MgPb2Se3 in P-3m1
functional: r2SCAN
lattice constant a: 8.376 Å
unit cell dimension c: 10.46 Å

GeSi2C3 in Cm, neutral antisite Ge on the C sublattice (GeC) (site 1 of 3), 54-atom simulation cell
functional: HSE06
remark: doubtful: the result may have an error that comes from the set-up or the analysis
mean radial shift ⟨Δr⟩ of the defect's first neighbours (negative if inward): 0.339 Å